Computed values

PBE+U run on cubic Mg2Gd3Ni6 (No. 229) finished: unit cell dimension a = 9.111 Å